| Formula | Space group | System | Functional | Result |
|---|---|---|---|---|
| GaInO4Zn | P2/m | pair made of oxygen-site nitrogen and zinc-site aluminum, Ga and Zn ordered in rows, charge +1, spin 1/2, on the O site with 2 Ga and 2 Zn at a mean 2.03 Å, about Cs symmetry, nucleus: O with 1 Al at 1.84 Å and 3 In at 2.22 to 2.23 Å, 2.7 Å from the atom with the most spin | DD-PBE0 on HSE06 geometries | isotropic ¹⁷O hyperfine coupling a -10.2 MHz; axial ¹⁷O hyperfine coupling b (A∥ = a + 2b) -6.18 MHz; quadrupole coupling eQVzz/h of ¹⁷O 0.22 MHz; net spin on the atom (in its Voronoi cell) 0.034 electrons |
| α-Al2O3 | R-3c | pair made of the aluminum vacancy and oxygen-site fluorine, charge -1, spin 1/2, about C1 symmetry, nucleus: O with 3 Al at 1.76 to 1.84 Å, 3.13 Å from the atom with the most spin | HSE06 | isotropic ¹⁷O hyperfine coupling a -4.40 MHz; axial ¹⁷O hyperfine coupling b (A∥ = a + 2b) -3.80 MHz; quadrupole coupling eQVzz/h of ¹⁷O 2.39 MHz; field-gradient asymmetry η 0.79; net spin on the atom (in its Voronoi cell) 0.021 electrons; net s spin on the atom (in its PAW sphere) 0.001 electrons |